Calculated properties

| crystal | space group | method | result |
|---|---|---|---|
| monoclinic InBiSeS₂ | P2₁/m | r²SCAN+rVV10 | number of 6s electrons per bismuth atom in filled states 1.9; mean energy of the filled bismuth 6s states measured from the valence band edge -9.92 eV; number of 6p electrons per bismuth atom in filled states 2.2; number of 5s electrons per indium atom in filled states 1.0; mean energy of the filled indium 5s states measured from the valence band edge -5.72 eV; number of 5p electrons per indium atom in filled states 1.6 |
| Al2VO4(OH)3 | C2/m | r2SCAN meta-GGA | number of 1s electrons per hydrogen atom in filled states 0.3; mean energy of the filled hydrogen 1s states measured from the valence band edge -6.18 eV |
| orthorhombic Al₂InY₈ | Immm | r2SCAN meta-GGA | maximum sphere-projected spin moment 0.40 μB |
| tetragonal CoFeSrSi₂ | I4̄m2 | r2SCAN meta-GGA | ω_p 2.88 eV; root mean square (RMS) electron velocity on the Fermi surface 3.67 ×10⁵ m/s; ρ_0λ product 24.1 ×10⁻¹⁶ Ω m²; minimum plasma energy ħω_p 2.79 eV; maximum plasma energy ħω_p 3.07 eV; ρ × λ (best axis) 23.4 ×10⁻¹⁶ Ω m² |